DFT results

compound & symmetry & functional & average QTAIM atomic volume of Sr [Å³] & average QTAIM atomic volume of Ca [Å³] & average QTAIM atomic volume of Ga [Å³] \\
\hline
SrCa$_{2}$Ga & Cmcm & r2SCAN meta-GGA & 28.0 & 24.9 & 63.9 \\